DFT results

Within PBEsol ΔSCF on r2SCAN+rVV10 geometries, a surface Ta atom (bonded to 4 N, and to N of the adsorbate; 0.5 Å below the adsorbate-free surface's top heavy atom) beside intact adsorbed HfCp(NMe2)3 on clean, distorted cubic TaN(100) surface (coverage 0.65 per nm²) (remark: its lab check passed, but had no case like this; the thin slab distorts; the surface is metastable, as it has a lower form; the slab is probably too thin, so it may be 0.4 eV off; a bond of the surface opens) is found to have a Ta 4f7/2 core-level shift with respect to the substrate line of -0.65 eV.